First-principles data

A neutral v_{S} center (site 3 of 4) in vanadium molybdenum tantalum sulfide (VMo2TaS8) (space group Imm2, orthorhombic) (24-atom cell, μi = μi(pure element)) was studied in r2SCAN+rVV10 (remark: doubtful: it includes the strain energy of another functional's geometry), where its defect formation energy equals 3.50 eV.

Within hybrid DFT (HSE06), a neutral V_{Cd} center (site 6 of 6) in Cd6 Hg1 S5 Se2 (space group R3m, rhombohedral) (42-atom cell, μi = μi(pure element)) (remark: doubtful: it includes the strain energy of another functional's geometry) is found to have a defect formation energy of 5.14 eV.

A neutral Ca vacancy in CaAuAs (space group P63mc) (24-atom cell, from the pure elements) was studied in DFT (r2SCAN) (remark: doubtful: it includes the strain energy of another functional's geometry), where its defect formation energy equals 3.53 eV.

A neutral Ta_{Mo} center in tantalum molybdenum sulfide (TaMoS4) (space group P-6m2, hexagonal) (24-atom cell, μi = μi(pure element)) was studied in PET-OMAD-S (machine-learned potential) (remark: doubtful: it includes the strain energy of another functional's geometry), where its defect formation energy equals -0.83 eV.

A neutral Sn_{Ge} center (site 1 of 5) in Ge5 Si8 Sn1 (space group R3m, rhombohedral) (42-atom cell, μi = μi(pure element)) was studied in DFT (r2SCAN), where its defect formation energy equals 0.46 eV.

Within hybrid DFT (HSE06), a neutral V_{F} center in Cr1 F1 Li2 O2 (space group P-3m1, trigonal) (24-atom cell, μi = μi(pure element)) (remark: not the ground state) is found to have a defect formation energy of 7.09 eV.

A neutral V_{Y} center in intermetallic MgYZn4 (space group P6/mmm, hexagonal) (36-atom cell, μi = μi(pure element)) was studied in SevenNet-0 (machine-learned potential), where its defect formation energy equals 2.54 eV.

A neutral V_{Cd} center (site 2 of 3) in Cd3 Ga2 Ge1 O8 (space group Cm, monoclinic) (28-atom cell, μi = μi(pure element)) was studied in hybrid DFT (HSE06) (remark: doubtful: it includes the strain energy of another functional's geometry), where its defect formation energy equals 4.47 eV.

A neutral V_{Cu} center in intermetallic LaNi4Cu (space group P-6m2, hexagonal) (36-atom cell, μi = μi(pure element)) was studied in PET-OMat-S (machine-learned potential), where its defect formation energy equals 0.69 eV.

A neutral V_{Ge} center in Ge2 N8 Si1 Zr3 (space group Imm2, orthorhombic) (28-atom cell, μi = μi(pure element)) was studied in DFT (PBEsol) (remark: doubtful: the cell, or its vacuum, may be too small for this result), where its defect formation energy equals 3.07 eV.

A neutral V_{O} center (3-fold site) in platinum silver bismuth oxide (PtAgBi2O6) (space group R3, rhombohedral) (30-atom cell, μi = μi(pure element)) was studied in SevenNet-l3i5 (machine-learned potential), where its defect formation energy equals 1.34 eV.

A neutral Sc-on-Y antisite (site 2 of 2) in La2Y3ScTe6 (space group P-1) (36-atom cell, from the pure elements) was studied in DFT (LDA) (remark: doubtful: it includes the strain energy of another functional's geometry), where its defect formation energy equals 0.65 eV.

A neutral V_{Li} center in double perovskite LiLa2MoO6 (40-atom cell, μi = μi(pure element)) was studied in DFT (PBEsol), where its defect formation energy equals 2.42 eV.

A neutral C_{i} center in intermetallic Sc4PdGa3 (space group Pmm2, orthorhombic) (32-atom cell, μi = μi(pure element)) was studied in GAM (remark: doubtful: it includes the strain energy of another functional's geometry), where its defect formation energy equals 1.16 eV.

A neutral V_{Te} center (site 2 of 4) in a sheet of Sb6 Se1 Te8 (30-atom cell, μi = μi(pure element)) was studied in DFT (PBEsol), where its defect formation energy equals 1.19 eV.

Within r2SCAN+SOC, a neutral V_{Sc} center in intermetallic YScPd2 (space group Fm-3m, cubic) (32-atom cell, μi = μi(pure element)) is found to have a defect formation energy of 1.56 eV.

A neutral V_{Sc} center in intermetallic MgSc2Au (space group P4/mmm, tetragonal) (32-atom cell, μi = μi(pure element)) was studied in DFT (PBEsol), where its defect formation energy equals 1.47 eV.

A neutral Fe_{Ni} center (site 2 of 2) in intermetallic FeRhNi6 (space group P-6m2, hexagonal) (24-atom cell, μi = μi(pure element)) was studied in hybrid DFT (HSE06) (remark: doubtful: it includes the strain energy of another functional's geometry), where its defect formation energy equals -0.51 eV.

A neutral Sn vacancy (4-fold site) in Sn2GeSi3N8 (space group R3m) (28-atom cell, from the pure elements) was studied in DFT (PBEsol) (remark: doubtful), where its defect formation energy equals 7.22 eV.

Within vdW-DF-cx, a neutral V_{S} center in ordered MgS0.5Te0.5 (space group R3m, rhombohedral) (64-atom cell, μi = μi(pure element)) (remark: doubtful: it includes the strain energy of another functional's geometry) is found to have a defect formation energy of 4.40 eV.

A neutral Sc vacancy in Sc2Co3Si (space group P63/mmc) (36-atom cell, from the pure elements) was studied in r2SCAN+rVV10 (remark: doubtful: it includes the strain energy of another functional's geometry), where its defect formation energy equals 3.08 eV.

A neutral In_{Te} center in palladium indium bismuth telluride (Pd7InBi2Te2) (space group I4/mmm, tetragonal) (24-atom cell, μi = μi(pure element)) was studied in DFT (PBEsol), where its defect formation energy equals 0.10 eV.

A neutral V_{N} center (next to 1 B) in B1 Ga2 N3 (space group Imm2, orthorhombic) (30-atom cell, μi = μi(pure element)) was studied in hybrid DFT (HSE06) (remark: doubtful: it includes the strain energy of another functional's geometry), where its defect formation energy equals 3.68 eV.

Within MACE-MPA-0 (machine-learned potential), a neutral V_{Sc} center in scandium oxide (Sc3O) (space group P6322, hexagonal) (O-rich environment, 24 atoms per supercell) is found to have a defect formation energy of -0.21 eV.